Computed values

Formula	Space group	Functional	Lowest optical phonon at the zone centre (negative if imaginary) [cm⁻¹]
trigonal TaCrRu2N4	P3m1, trigonal	SevenNet-l3i5 (machine-learned potential)	-108.8
Pd2GaSb	Pmn21	PET-MAD-S 1.6 (machine-learned potential)	72.93